Simulation summary

Q: What does r2SCAN+U give for Fe7Tc(PO4)8 (Pm, No. 6)?
A: The volume is 11.5 Å3/atom.